When the reaction Ru(dmbd)(CO)3* + O* → Ru(CH3C(CH)C(CH2)CH3)(CO)3* + OH* on Ru(10-11) (dmbd: 2,3-dimethylbutadiene) is calculated with harmonic transition-state theory on optB88-vdW//rev-vdW-DF2 (remark: the same calculation in rev-vdW-DF2 missed its lab check on barriers), the log10 k$_{fwd}$ (s⁻¹ per site, unit coverages) at 200 °C is -2.2, the log10 k$_{fwd}$ (s⁻¹ per site, unit coverages) at 300 °C is 0.6, the log10 k$_{fwd}$ (s⁻¹ per site, unit coverages) at 400 °C is 2.6 and the log10 of the backward rate constant in site⁻¹ s⁻¹ at 300 °C and unit coverages is -0.9.
When layered hexagonal GaN doped with 33.3 cat% Dy, held flat (zero stress, one Ga$_{32}$Dy$_{16}$N$_{48}$ special quasirandom structure (SQS)) is calculated with r²SCAN+rVV10, the volume per cation site is 26.13 Å3 and the c/a ratio is 1.365.
We ran HSE06 on Hf on Mo's site beside a vacancy of Te in free-standing monolayer 2H-MoTe2 (remark: such sites, shapes and spins missed their lab check) and found that its total spin moment, charge state +1 is 1 μB, its nearest-neighbor Hf–Te distance in charge state +1 is 2.72 Å, its q$_{Bader}$(Hf), charge state +1 is 1.68 e, its nearest-neighbor Hf–Te distance in charge state 0 is 2.75 Å, its q$_{Bader}$(Hf), charge state 0 is 1.69 e and its total spin moment, charge state -1 is 1 μB.
We ran r²SCAN ΔSCF on r²SCAN+rVV10 geometries on a surface Ga atom (bonded to 3 N, and to O of the adsorbate; level with the adsorbate-free surface's top heavy atom) beside intact adsorbed acetic acid on pristine GaN (10-10) facet (adsorbed at an areal density of 1.01/nm²) (remark: its lab check passed, but had no case like this; at best metastable, as a reacted form is lower) and found that its E$_{B}$(Ga 2p3/2) − E$_{B}$(substrate Ga 2p3/2) is 0.34 eV, its Ga 2p3/2 CLS in the initial-state approximation, relative to the substrate peak is 0.01 eV and its screening component of the substrate-referenced gallium 2p3/2 binding-energy shift is 0.33 eV.
We ran RPBE ΔSCF on r²SCAN+rVV10 geometries on a Si atom (bonded to N and 3 C) of gaseous (dimethylamino)trimethylsilane (SiMe3(NMe2)) (gas phase, single molecule) and found that its Si 2p3/2 CEBE (vs. vacuum, calibrated to one measured line) is 105.79 eV and its Si 2p3/2 XPS peak shift in binding energy, referenced to Si with 4 bonded H neighbours in SiH$_{4}$ vapour is -1.31 eV.
When the recoil ejection of GeCl from the surface of Cl-covered Si$_{0.5}$Ge$_{0.5}$(100)(2×1) (two Cl per dimer, one on each atom) (kick 25° from the outward normal at a random open azimuth to the group GeCl as a whole, which has 2 Ge-Ge and 1 Ge-Si bonds to the surface and whose Ge lies 2.05 Å below the highest atom, 1.22 nm² cell at 0 K, one trajectory after a recoil of 7.157 eV) is calculated with r²SCAN molecular dynamics, the atomic-sphere magnetic moment of the GeCl group at t = 17.99 fs is 0.00 μB, the atomic-sphere magnetic moment of the GeCl group at t = 34.51 fs is 0.00 μB, the atomic-sphere magnetic moment of the GeCl group at t = 57.57 fs is 0.06 μB, the atomic-sphere magnetic moment of the GeCl group at t = 85.19 fs is 0.03 μB, the atomic-sphere magnetic moment of the GeCl group at t = 113.01 fs is 0.00 μB and the atomic-sphere magnetic moment of the GeCl group at t = 148.78 fs is 0.21 μB.
When Ca2Pd3Ge in R-3m (r2SCAN structure) is calculated with PBEsol, the Sharvin conductance per unit area through the (0001) plane is 0.495 ×10¹⁵ S/m², the Sharvin conductance per unit area through the (10-10) plane is 0.315 ×10¹⁵ S/m², the Sharvin conductance per unit area through the (11-20) plane is 0.317 ×10¹⁵ S/m² and the Sharvin conductance per unit area through the (10-11) plane is 0.337 ×10¹⁵ S/m².
When the surface reaction chain-C6(ads) → 2 CCC(ads) on Rh(111) (chain-C6: a chain of bare carbon atoms) is calculated with r²SCAN+rVV10//rev-vdW-DF2 (remark: not checked against measurements; the slab's lower magnetic state isn't used), the ΔE of reaction with adsorbates at infinite separation is 0.09 eV.
We ran ωB97M-V//ωB97X-D3(BJ) on the gas-phase dissociative ionization e⁻ + WCl5(NHMe) → WCl5 + NHMe⁺ (rearranged) + 2 e⁻ (remark: not checked against measurements; far from the other functionals) and found that its minimum energy thermochemically required for the reaction at 0 K is 7.98 eV.
We ran CCSD(T)//ωB97X-D3(BJ) on the gas-phase electron-impact dissociative ionization WO$_{2}$ + e⁻ → O⁺ + WO + 2e⁻ (remark: not checked against measurements; some of this molecule's thresholds have a large triples correction; a ground state's spin is unsure) and found that its minimum energy thermochemically required for the reaction at 0 K is 20.22 eV.
We ran harmonic transition-state theory on rev-vdW-DF2 on CF$_{3}$C(O)O(a) → CF$_{3}$(a) + CO$_{2}$(a) on the iridium (211) surface (remark: this method missed its lab check on barriers) and found that its log10 of the forward rate constant in s⁻¹ at 200 °C is -8.3, its log10 of the forward rate constant in s⁻¹ at 300 °C is -4.5, its log10 of the forward rate constant in s⁻¹ at 400 °C is -1.8 and its log10 of the backward rate constant in site⁻¹ s⁻¹ at 300 °C and unit coverages is -6.5.
We ran transition-state theory with Eckart tunneling on PBE0-D3(BJ)//ωB97X-D3(BJ) on the exchange reaction GeCl$_{4}$(g) + SiH(CH$_{3}$)$_{3}$(g) → GeHCl$_{3}$(g) + SiCl(CH$_{3}$)$_{3}$(g) (remark: not checked against measurements) and found that its log10 k at 100 °C (high-pressure limit, k in cm³ molecule⁻¹ s⁻¹) is -32.8, its log10 k at 200 °C (high-pressure limit, k in cm³ molecule⁻¹ s⁻¹) is -28.9, its log10 k at 300 °C (high-pressure limit, k in cm³ molecule⁻¹ s⁻¹) is -26.3 and its log10 k at 400 °C (high-pressure limit, k in cm³ molecule⁻¹ s⁻¹) is -24.5.
We ran r2SCAN on a Zn atom (bonded to 4 O at 1.93 to 2.09 Å) in amorphous In-Ga-Zn oxide (In:Ga:Zn = 1:3:6) (defect-free, quenched sample 2) (remark: such values missed their lab check; a learned potential made the glass) and found that its C_Q(⁶⁷Zn) is 24.0 MHz and its electric field gradient asymmetry parameter is 0.36.
When the gas-phase reaction Al(iPr-amd)I2 → Al(CH3)I2 + CH3CH(CH3)NC(CH3)NCHCH3 (iPr-amd: N,N'-diisopropylacetamidinate) is calculated with optB88-vdW//PBE0-D3(BJ) (remark: not checked against measurements), the reaction enthalpy at 298 K is 270.6 kJ mol⁻¹.
When Zr(cyclo[C(CH2)CHCHCHCH]) adsorbed on Si-terminated ZrSi2(021) (axes c < a < b) is calculated with optB88-vdW//rev-vdW-DF2 (remark: the same calculation in rev-vdW-DF2 missed its lab check), the ΔE$_{f}$ (vs. Zr(s), CH$_{4}$(g), H$_{2}$(g)) is 3.59 eV.
When gaseous IrCp(C2H4)(CO) (name: carbonyl(cyclopentadienyl)(ethylene)iridium) is calculated with B2GP-PLYP-D3(BJ)//ωB97X-D3(BJ) (remark: not checked against measurements; the ion is at best metastable), the vertical electron detachment energy of the anion is 0.62 eV.
When the C interstitial (C$_{i}$) in rutile germania (lowest-energy structure on the migration pathway) is calculated with r2SCAN (remark: not checked against measurements), the relaxation volume for q = +4, E$_{F}$ at the VBM is 16.2 Å3 and the charge-state +4 relaxation volume, Fermi level pinned to the conduction band edge is 49.2 Å3.
We ran CCSD(T)//ωB97X-D3(BJ) on the gas-phase dissociative electron attachment e⁻ + AlMePh → AlPh⁻ + CH3 (remark: not checked against measurements) and found that its minimum energy thermochemically required for the reaction at 0 K is 1.56 eV.
We ran HSE06 on the Ga–vacancy pair (GaSi–VSi) in diamond cubic silicon (M$_{tot}$ = 0 μ_B at q = +1, M$_{tot}$ = 1 μ_B at q = 0) (remark: from an extrapolated curve; such barriers missed their lab check, and real ones can be far lower) and found that its classical electron capture barrier at charge +1 from the configuration coordinate diagram is 1.44 eV.
We ran r2SCAN on calcium-doped HfO$_{2}$, monoclinic P21/c polymorph, 3.12% cation-site substitution, 1.56% of O sites vacant as compensation (film constrained in plane to the (001) net of the polar phase, biaxially strained by +2%, own lowest-energy orientation, alloy modeled by one Hf$_{31}$CaO$_{63}$ SQS) (remark: not checked against measurements) and found that its energy difference from the polar Pca2_1 film, E − E$_{film}$(Pca2_1) is -87.2 meV per formula unit.
When the reaction O-SiPh(OMe)2* + H2O → O-Si(OH)(OMe)2* + C6H6 (co-reactant's ligand exchange; following O-H* + SiPh(OMe)3 → O-SiPh(OMe)2* + MeOH; the grafted Si is bonded to one O of the surface) on low-cristobalite SiO$_{2}$(101) with 4.9 single silanol groups per square nanometre (cell cross-section 1.63 nm² parallel to the surface) is calculated with transition-state theory on ωB97M-V//r²SCAN+rVV10 with a CCSD(T) cluster correction (remark: r2SCAN+rVV10 missed its lab check on barriers), the lg(r/s⁻¹) per free surface site, gas → TS, 1 Torr, 100 °C is -20.8, the lg(r/s⁻¹) per free surface site, gas → TS, 1 Torr, 200 °C is -16.1, the lg(r/s⁻¹) per free surface site, gas → TS, 1 Torr, 300 °C is -13.0, the lg(r/s⁻¹) per free surface site, gas → TS, 1 Torr, 400 °C is -10.8, the log10 k (s⁻¹) for barrier crossing from the adsorbed state, 100 °C is -18.2 and the log10 k (s⁻¹) for barrier crossing from the adsorbed state, 200 °C is -11.6.
We ran HSE06 + Boltzmann transport with a constant relaxation time on Nb$_{3}$Al$_{2}$C in P4$_{1}$32 (r2SCAN-optimized geometry) (remark: the same calculation in r2SCAN missed its lab check on Hall coefficients for a constant mean free path) and found that its ordinary R$_{H}$ at 295 K (low-field limit, negative if electron-like) is -8.47 ×10⁻¹⁰ m³/C.
When CH$_{3}$C(CH$_{2}$)NCCHN adsorbed on the Al/Co termination of CoAl(110) is calculated with r²SCAN+rVV10//rev-vdW-DF2 (remark: the same calculation in rev-vdW-DF2 missed its lab check; the slab's lower magnetic state isn't used), the ΔE$_{f}$ (vs. CH$_{4}$(g), NH$_{3}$(g), H$_{2}$(g)) is 5.65 eV.
We ran r²SCAN+rVV10 on Hf$_{0.5}$Zr$_{0.5}$O$_{2}$ in the orthorhombic Pbcn structure (film constrained in plane to the (111) net of the polar phase, biaxially strained by +3%, own lowest-energy orientation, alloy modeled by one Hf$_{16}$Zr$_{16}$O$_{64}$ SQS) (remark: not checked against measurements) and found that its energy difference from the polar Pca2_1 film, E − E$_{film}$(Pca2_1) is 44.6 meV per formula unit.